Simulation summary

Q: What does HSE06 + SOC give for the Ge/Al₀.₇₅Ga₀.₂₅As heterojunction on GaAs(110)?
A: The valence band offset of the first layer with respect to the second layer is 1.09 eV, the theoretical Eg(first layer) is 0.711 eV and the theoretical Eg(second layer) is 1.95 eV.

Q: What does r2SCAN+rVV10 with HSE06 band edges give for P6/mmm TaB2(0001) on 4H SiC(0001)A (remark: this method failed a lab check: a barrier's change between two metals on one substrate)?
A: The n-SBH is 1.62 eV and the p-SBH is 1.52 eV.

Task: estimate the r2SCAN+rVV10 with HSE06 band edges result for a tetragonal HfO₂ (101)/Rb₂TeCl₆ (111) junction.
Answer: valence band offset of the film with respect to the substrate -0.328 eV and conduction band offset of the film with respect to the substrate 2.90 eV

Task: estimate the r2SCAN+rVV10 result for ScSi (010)/YGa₂ (112̄0).
Answer: W_sep 1.92 J/m2, shortest nearest-neighbour distance across the interface 2.71 Å and interfacial contact potential -1.74 eV

Task: estimate the r2SCAN+rVV10 with HSE06 band edges result for a MoC (101̄0) contact to BaSnO₃ (100) (remark: this method failed a lab check: a barrier's change between two metals on one substrate).
Answer: n-SBH -0.121 eV and p-SBH 2.71 eV

Task: estimate the r2SCAN+rVV10 result for NaBr (100)/cubic CuI (110), fit 2.
Answer: W_sep 0.207 J/m2, shortest nearest-neighbour distance across the interface 2.54 Å and interfacial dipole -0.621 eV

Task: estimate the r2SCAN+rVV10 result for KBr (110)/RbLaO₂ (0001), fit 3.
Answer: W_sep 0.142 J/m2, shortest nearest-neighbour distance across the interface 3.36 Å and interfacial dipole 0.143 eV

Q: What does r2SCAN+rVV10 give for NdZn (110)/HfO₂ (011) [Pbca] (remark: this method failed a lab check: work of separation)?
A: The W_sep is 1.77 J/m2.

Q: What does PBEsol give for Zr₆Ge₂B (P6̄2m, hexagonal)?
A: The ΔEf is -0.67 eV per atom.

Task: estimate the r2SCAN result for WC on CdSe(000-1).
Answer: interfacial energy 2.03 J/m2

Task: estimate the r2SCAN+rVV10 result for RbCl (110)/cubic La₂O₃ (110).
Answer: W_sep 0.417 J/m2, shortest nearest-neighbour distance across the interface 2.81 Å and interfacial dipole 0.269 eV

Q: What does r2SCAN give for Al₂Sc₆O (Fm3̄m, cubic)?
A: The weight gain in the first step of magnesium uptake is 14.3 %.